Simulation summary

r²SCAN on r²SCAN+rVV10 geometries gives an N atom (in C2H7AlN; bonded to 2 H and Al; accepting an H bond from O) of the adsorbed product of the step O-AlEt2* + NH3 → O-AlEt(NH2)* + C2H6 (earlier: AlEt3 monomer binds at O-H and loses Et as C2H6) on α-cristobalite SiO<sub>2</sub>(101) with 4.9 Q³ silanols/nm² (coverage 0.61 per nm²) (remark: the product may have lower forms) a net Bader charge of the nitrogen atom in the ground state of -1.57 e, a QTAIM charge of N in the presence of the core hole, including the hole's charge of -1.36 e and an adsorbate Bader electron gain in the core-hole state (overstates charge transfer) of 0.14.